Computed values

Within DFT-r2SCAN, the (11-20) face of silver scandium selenide (AgScSe2) (space group R3m, no. 160) (remark: perhaps lowered by a distortion) is found to have an E_surf of 0.49 J/m².

Within DFT-r2SCAN, the (120) face of ordered ZnTe0.75S0.25 (space group Pmn21, no. 31) is found to have an E_surf of 0.30 J/m².

Within DFT-r2SCAN, the (10-12) surface of BaSnTeO6 (space group P312) (remark: may be polar) is found to have an E_surf of 0.93 J/m².

Within r2SCAN+rVV10, the (01-13) face of copper selenide (Cu3Se4) (space group P-3m1, no. 164) is found to have an E_surf of 0.20 J/m².

Within DFT-r2SCAN, the (21-1) surface of KCuMgSiS4 (space group Pc) is found to have an E_surf of 0.36 J/m².

The (213) face of YPd2B2C (yttrium palladium borocarbide) (space group I4/mmm, no. 139) was studied in DFT-r2SCAN, where its E_surf equals 1.55 J/m².

Within DFT-r2SCAN, the (20-25) face of vanadium chromium manganese silicide (V2CrMnSi) (space group R3m, no. 160) (remark: may be polar) is found to have an E_surf of 2.44 J/m².

The (100) face of Cu(CO)(HF)(BF4) (space group P21/m, no. 11) was studied in r2SCAN+U+rVV10, where its E_surf equals 0.09 J/m².

The (01-15) face of thallium bismuth indium selenide (Tl2BiInSe4) (space group R-3m, no. 166) was studied in DFT-r2SCAN, where its E_surf equals 0.27 J/m².

Within r2SCAN+rVV10, the (0001) face of Na2SO3 (disodium sulfite) (space group P-3, no. 147) (remark: may be polar) is found to have an E_surf of 0.91 J/m².

The (100) face of silver copper gold oxide (Ag3Cu8AuO6) (space group C2/m, no. 12) was studied in r2SCAN+U (remark: may be polar), where its E_surf equals 0.73 J/m².

Within DFT-r2SCAN, the (100) face of calcium zirconium oxide (Ca2Zr3O8) (space group C2/m, no. 12) is found to have an E_surf of 0.80 J/m².